Simulation summary

r2SCAN with HSE06 band edges run on polar orthorhombic zirconium oxide, Nb(Zr) (remark: a charge may not be stable; the carriers may be the host's own; a further charge may be stable; this method missed its lab check) finished: lower end of the stable charge-state range = -5 e
DD-RSH-CAM run on luzonite Ga3AlAs4, Cu(i), ordered alloy (remark: a lower state may be missing; the guest may have taken a host atom's site; this method missed its lab check) finished: lower end of the stable charge-state range = -1 e
r2SCAN+rVV10 with HSE06 band edges run on 3R-molybdenum(IV) sulfide, B(i) (remark: a lower state may be missing; a charge may not be stable) finished: lower end of the stable charge-state range = -2 e
HSE06 run on Al4Sb3As (space group P-43m), Pt(Al), ordered alloy (remark: a charge may not be stable) finished: lower end of the stable charge-state range = -2 e
DD-RSH-CAM run on wurtzite BeO (space group P63mc), Rh on Be's site (remark: a further charge may be stable) finished: lower end of the stable charge-state range = -3 e
r2SCAN+rVV10 with HSE06 band edges run on γ-InSe (space group R3m), interstitial C (remark: a lower state may be missing) finished: lower end of the stable charge-state range = -1 e
HSE06 run on Al2SbAs (space group P-4m2), Sn on Sb's site, an ordered alloy (remark: not checked against measurements) finished: lower end of the stable charge-state range = -1 e
r2SCAN+rVV10 with HSE06 band edges run on rhombohedral germanium(II) telluride, N(Te) (remark: a further charge may be stable; this method missed its lab check) finished: lower end of the stable charge-state range = -3 e